{"formula": "D1a TiCu₄", "xc": "AM05", "DOS near EF (about ±0.2 eV) [states/eV per atom]": 0.517}
{"formula": "Sc₂Au₄ZnGa", "sg": "P4/mmm, #123", "xc": "r2SCAN", "DOS near EF (about ±0.2 eV) [states/eV per atom]": 0.454}
{"formula": "CaMgIn", "sg": "P4/nmm", "case": "at 3 GPa", "xc": "LDA", "DOS near EF (about ±0.2 eV) [states/eV per atom]": 0.402}
{"formula": "BaCdAl", "sg": "I4/mmm, #139", "case": "keeping the BaMgAl lattice", "xc": "r2SCAN+SOC", "DOS near EF (about ±0.2 eV) [states/eV per atom]": 0.608}
{"formula": "W₃TiC₄", "sg": "Cmmm, #65", "xc": "optB86b-vdW", "DOS near EF (about ±0.2 eV) [states/eV per atom]": 0.442}
{"formula": "BaNi₃Ag₂", "sg": "P6/mmm, #191", "xc": "LDA", "DOS near EF (about ±0.2 eV) [states/eV per atom]": 0.974}
{"formula": "Zr₂N", "sg": "I4₁/amd, #141", "xc": "LDA", "DOS near EF (about ±0.2 eV) [states/eV per atom]": 0.417}
{"formula": "Cs₂KRuH₆", "sg": "Fm-3m, #225", "xc": "r2SCAN", "remark": "doubtful: the run may have ended in a false, metastable or unconverged electronic or spin state", "DOS near EF (about ±0.2 eV) [states/eV per atom]": 0.779, "spin polarization near the Fermi level [%]": -100}
{"formula": "La₂BCl", "sg": "R-3m, #166", "xc": "PBEsol", "DOS near EF (about ±0.2 eV) [states/eV per atom]": 0.898, "mean Fermi velocity ⟨vF⟩ [10⁵ m/s]": 1.875, "G_VRH [GPa]": 29.70, "Hill-averaged Young's modulus [GPa]": 75.75, "c11 [GPa]": 108.4, "c12 [GPa]": 40.67}
{"formula": "Mg4ZnAl", "sg": "I422", "xc": "LDA", "DOS near EF (about ±0.2 eV) [states/eV per atom]": 0.383}
{"formula": "VSiC₂", "sg": "R3m, #160", "xc": "r2SCAN", "DOS near EF (about ±0.2 eV) [states/eV per atom]": 0.488, "mean Fermi velocity ⟨vF⟩ [10⁵ m/s]": 2.661, "orientationally averaged unscreened plasma frequency [eV]": 3.293, "in-plane Drude plasma frequency [eV]": 3.165, "c-axis Drude plasma frequency [eV]": 3.534, "direction-averaged ρλ [10⁻¹⁶ Ω m²]": 14.93}
{"formula": "TaAu₃", "sg": "P4/mmm, #123", "xc": "LDA", "DOS near EF (about ±0.2 eV) [states/eV per atom]": 0.548, "mean Fermi velocity ⟨vF⟩ [10⁵ m/s]": 6.448}